First-principles data

We ran HSE06 at r2SCAN's lattice on the lithium-manganese pair (Li_Ga–Mn_Ga) in wurtzite gallium nitride (P6_3mc) (Cs-symmetric defect, net charge -1) and found that its mean separation of the defect's lithium atom from 3 neighbouring nitrogen atoms is 2.008 angstrom.